{"formula": "Ca3Ni4Sn4", "sg": "I-43m, no. 217", "case": "point defect V_Ni[0], 33-atom supercell", "xc": "HSE", "density of states within about 0.4 eV of the Fermi energy [states/eV per atom]": 0.471}
{"formula": "InAl7PAs7", "sg": "Cm", "case": "neutral P-on-As antisite (site 2 of 5), 32-atom cell", "xc": "DFT-LDA", "computed largest Eg near the Fermi energy [eV]": 1.403, "computed energy gap between occupied and unoccupied states [eV]": 1.403}
{"formula": "MgCdZn2S4", "sg": "P3m1, no. 156", "xc": "TPSS", "computed largest Eg near the Fermi energy [eV]": 1.870, "computed energy gap between occupied and unoccupied states [eV]": 1.870}
{"formula": "Y4Ni2AlGa", "sg": "P4/mmm", "xc": "r²SCAN", "volume per atom [Å^3/atom]": 21.2}